Q: What does DD-RSH-CAM give for the point defect Cr_Zn in Zn₄SeS₃ (P4̄3m, no. 215) (an ordered alloy) (remark: less sure for a partly filled d or f shell; this method missed its lab check)?
A: The ε(+/0) − Ev is 0.78 eV, the Ec − ε(+/0) is 2.92 eV, the ε(0/-) − Ev is 3.24 eV and the Ec − ε(0/-) is 0.47 eV.

Q: What does DFT (PBEsol) give for the band of the Hf-P stretch of P bonded to Hf and three In (mixed with the symmetric Hf-Cl stretch of Cl bonded to Hf and In; motion of the slab's own bonds; one mode per cell) at the reacting site after the step HfCl4 → HfCl3* + Cl* on bare InP(110) (1.5 nm² cell) (remark: the product may have lower forms)?
A: The harm. freq. is 357 cm-1.

Q: What does PBE0-D3(BJ)/SMD//B3LYP-D4 with no outer waters give for the aqueous conversion of [Ce(C2HO4)(H2O)8]³⁺ (capped square antiprismatic, singlet, ligand bound by 1 carboxyl O, protonated at carboxyl O) to [Ce(C2HO4)(H2O)7]³⁺ (capped square antiprismatic, singlet, ligand bound by 2 carboxyl O, protonated at carboxyl O) (balanced by liquid water; ligand, in any protonation state: oxalate) (remark: not checked against measurements)?
A: The ΔG⦵ at 25 °C is -18.4 kJ mol⁻¹.

Task: estimate the LC-ωPBE-D3(BJ)/SMD//B3LYP-D4 result for the aqueous cleavage of the Si-C bond of Si(OH)3-CH3 (a cluster model of a low-k organosilicate) by water (2 further explicit waters, in pure water, direct path with no adduct) (remark: this method missed its lab check).
Answer: Gibbs free energy of activation ΔG‡ at 25 °C for the greatest climb from the reactants or any previously reached minimum 216.2 kJ mol⁻¹ and log10(k_Eyring/s⁻¹) per bond at 25 °C in pure water -25.1

Q: What does harmonic transition-state theory on optB88-vdW//rev-vdW-DF2 give for the reaction Ir(EtCp)(chd)* → Ir(cyclo[C(CHCH3)CHCHCHCH])(chd)* + H* on Ir(211) precovered with 7.7 CO per nm² (1.82 nm² cell, chd: 1,3-cyclohexadiene) (remark: the same calculation in rev-vdW-DF2 missed its lab check on clean surfaces' barriers; an adsorbate's ring lies on the surface, and has nearly left its metal; the barrier may be far too high, as the path may not begin at the reactant's lowest pose; may be too fast, as any rise to the separated fragments isn't counted)?
A: The log10 of the rate constant of the forward reaction in s⁻¹ at 200 °C is -4.1, the log10 of the rate constant of the forward reaction in s⁻¹ at 300 °C is -1.2 and the log10 of the rate constant of the forward reaction in s⁻¹ at 400 °C is 0.8.

Task: estimate the DFT (PBEsol) result for the band of the O-H stretch of OH bonded to Si (one mode per cell) at the reacting site after the step O-H* + Hf(OiPr)4 → O-Hf(OiPr)3* + iPrOH on α-cristobalite SiO2(101) with 4.9 single silanols per nm² (1.6 nm² cell) (remark: another conformer than in r2SCAN+rVV10; the product may have lower forms).
Answer: bond length averaged over the stretching bonds 0.976 Å

Q: What does harmonic transition-state theory on r2SCAN+rVV10//rev-vdW-DF2 give for MoOCl₄* + H* ⟶ MoOCl₃* + HCl* over the Si-terminated tetragonal-phase MoSi₂(112) slab precovered with 7.3 H atoms per nm² (1.24 nm² cell) (remark: the same calculation in rev-vdW-DF2 missed its lab check on clean surfaces' barriers; the layer rearranges into a higher form than its reference, and a lower one may exist; the surface itself rearranges; the barrier may be too low, as DFT didn't follow the whole path; DFT didn't follow the whole path; may be too fast, as any rise to the separated fragments isn't counted; further bonds break past the saddle)?
A: The log₁₀(k1/s⁻¹), forward step, per site with θ = 1 for each adsorbed reactant, T = 200 °C is -8.7, the log₁₀(k1/s⁻¹), forward step, per site with θ = 1 for each adsorbed reactant, T = 300 °C is -4.9 and the log₁₀(k1/s⁻¹), forward step, per site with θ = 1 for each adsorbed reactant, T = 400 °C is -2.2.

Q: What does HSE06 on r2SCAN+rVV10 geometries give for the polar Pca2₁ phase of ZrO₂ with 6.25 cat.% Ba and compensating vacancies on 3.12% of O sites (clamped to the polar phase's (001) plane at +2% biaxial strain, in its own lowest orientation, one quasi-random Zr30Ba2O62 cell) (remark: not checked against measurements)?
A: The calculated energy gap (counting any defect levels) is 5.22 eV.

Task: estimate the DFT (r2SCAN) result for the C_O–C_O center in ferroelectric orthorhombic HfO₂ (charge +1, at a 4-fold site of O, C1 symmetry, atom: one of the defect's two C, with 1 C, 4 Hf and 2 O as neighbours).
Answer: on-site force constant along the stiffest axis (all other atoms fixed) 57.9 eV/Å², on-site IFC (intermediate axis, other atoms fixed) 19.9 eV/Å² and lowest eigenvalue of the single-atom Hessian (all other atoms frozen) 6.28 eV/Å²

Q: What does r2SCAN ΔSCF on r2SCAN+rVV10 geometries give for an O atom (in C4H13HfN2O; bonded to H and Hf; accepting an H bond from O) of the adsorbed product of the step O-Hf(NMe2)3* + H2O → O-Hf(NMe2)2(OH)* + HNMe2 (earlier: Hf(NMe2)4 binds at O-H and loses NMe2 as HNMe2) on La₂O₃(0001) (hexagonal, hydroxylated, 10.0 OH/nm²) (coverage 0.83 per nm²) (remark: not checked against measurements; one of several forms of this termination; the surface is metastable, as it has a lower form; the product may have lower forms; a little less sure, as it converged slowly)?
A: The O 1s core-level shift with respect to O bound to 2 H atoms in gaseous H₂O is -5.52 eV and the O 1s BE shift due to final-state effects, referenced to O with 2 bonded H neighbors in H₂O vapor is -2.94 eV.

Task: estimate the RPBE result for Zn at the Σ9 (114)[1-10] symmetric tilt grain boundary in fcc Rh (0.82 solute atoms per nm²) (remark: the same calculation in r2SCAN missed its lab check).
Answer: impurity segregation energy at its preferred segregation site, relative to its preferred site in bulk rhodium (negative if bound) -0.29 eV

Q: What does r2SCAN on HSE06 geometries give for vanadium substituting for Al in corundum (Al₂O₃) (charge 0, spin 1, about C3 symmetry, nucleus: Al with 6 O at 1.85 to 1.97 Å, 2.81 Å from the atom with the most spin, mean of 3 alike) (remark: the isotropic part lacks core polarization)?
A: The ²⁷Al isotropic hyperfine coupling constant is 2.85 MHz and the ²⁷Al dipolar hyperfine coupling b (A∥ = a_iso + 2b) is 0.84 MHz.